Computed values

Crystal & Space group & Case & Functional & Result \\
\hline
NbSSe & P-3m1 & two-dimensional structure, 2L & PBE+D3(BJ) & mean distance to the nearest neighbour 2.507 Å; height between the outermost atoms 9.259 Å; mean spacing of the layers 5.941 Å \\
Li3As (lithium arsenide) & Fm-3m & (110) facet, d_slab = 19.5 Å & PET-OMat-S (machine-learned potential) & surface energy 0.66 J/m2 \\